Simulation summary

Within optB88-vdW, the (0001) surface plane of MoSn$_2$ (P6$_2$22) (4.9 Å slab) is found to have a work function of 4.46 eV.

The (11-20) surface of TiMoNH (R3m) (4.4 Å film) was studied in DFT (PBE), where its work function equals 3.40 eV.

A two-dimensional structure of SbGaSe$_2$Te (R3m) (3 monolayers) was studied in PBE+D3(BJ) (remark: doubtful), where its work function equals 4.15 eV.

The (11-20) surface plane of HfMoN$_2$ (P-6m2) (3.6 Å slab) was studied in DFT (r2SCAN), where its work function equals 3.09 eV.